Calculated properties

CsAlS2 (C2/c), -2.25% uniaxial strain along [010], other dimensions held by DFT-LDA → theoretical lowest direct band-gap energy E_dir 3.273 eV
COTe (R3m), at p = 0.5 GPa by HSE06+D3 → theoretical lowest direct band-gap energy E_dir 3.960 eV, directionally averaged hole effective mass (harmonic mean) 1.458 m0
In₃Y₄BN₈ (P3m1) by PBE0 → theoretical lowest direct band-gap energy E_dir 1.745 eV
ordered PbCd₀.₅Zn₀.₅Se₂ (Pm) by HSE06 hybrid DFT → theoretical lowest direct band-gap energy E_dir 2.391 eV
LaBrClI (P1̄) by MS1 → theoretical lowest direct band-gap energy E_dir 3.280 eV
Na₂AgTl₃S₆ (C2/m) by r2SCAN meta-GGA → theoretical lowest direct band-gap energy E_dir 0.410 eV
C₆H₅I₂N (P2₁2₁2₁), (010) plane strained biaxially by +2%, remaining dimensions unchanged by HSE06+D3(BJ) → theoretical lowest direct band-gap energy E_dir 3.811 eV
MgPb₅O₆ (P4mm), at p = 3 GPa by PBE0@PBE → theoretical lowest direct band-gap energy E_dir 3.491 eV
B2PSb (P3m1) by r2SCAN meta-GGA → theoretical lowest direct band-gap energy E_dir 0.785 eV
half-Heusler TiPtGe (F4̄3m), +1.5% uniaxial strain parallel to [110] by DD-RSH-CAM → theoretical lowest direct band-gap energy E_dir 2.359 eV
silicon diselenide (SiSe₂) (P6₃22) by optB86b-vdW (remark: doubtful: the gap is so narrow that the bands may be crossed or inverted) → theoretical lowest direct band-gap energy E_dir 0.404 eV
La2CdPtO6 (R-3) by HSE06 hybrid DFT → theoretical lowest direct band-gap energy E_dir 3.470 eV
Mg₃Sn₄GeO₈ (Pm) by HSE06 hybrid DFT → theoretical lowest direct band-gap energy E_dir 1.489 eV
CaTiSiGeO7 (P1) by HSE06 hybrid DFT → theoretical lowest direct band-gap energy E_dir 4.972 eV
PbHgS₂ (P3m1) by HSE06@PBE → theoretical lowest direct band-gap energy E_dir 1.689 eV
MgHgS2 (Cm), +1% biaxial strain in the (001) plane by DFT-LDA → theoretical lowest direct band-gap energy E_dir 1.208 eV
PbMg2Zn2SeTe4 (Cm), on the lattice of HgMg2Zn2SeTe4 by HSE06 hybrid DFT → theoretical lowest direct band-gap energy E_dir 1.626 eV
Sr2HfZrF12 (C222), on the lattice of Ba2HfZrF12 by PBE0-1/3 → theoretical lowest direct band-gap energy E_dir 10.47 eV
PbTaNbV₂O₁₁ (R3m), under biaxial strain of +2% in the (0001) plane by TASK → theoretical lowest direct band-gap energy E_dir 3.295 eV
sodium lanthanum titanate (NaLaTi₂O₆) (P4/mmm), at p = 7.5 GPa by B3LYP → theoretical lowest direct band-gap energy E_dir 3.999 eV
PbZrS3 (Pm-3m) by r²SCANh+SOC → theoretical lowest direct band-gap energy E_dir 1.308 eV, median photon energy hν for optical transitions 3.193 eV
Cd₂SnMgO₄ (Imm2) by HSEsol → theoretical lowest direct band-gap energy E_dir 1.980 eV
C₈H₂I₄O₄ (C2/m), at p = 4.5 GPa by r2SCAN meta-GGA → theoretical lowest direct band-gap energy E_dir 1.921 eV
C₁₆H₂Br₂F₁₀N₄ (P1̄), at p = 6 GPa by GW (G0W0 from HSE06) → theoretical lowest direct band-gap energy E_dir 4.017 eV